Task: estimate the r2SCAN result for YbHf2O4S (Cmcm).
Answer: density 9.48 g/cm³, energy above competing phases 88 meV/atom and cohesive energy 7.01 eV/atom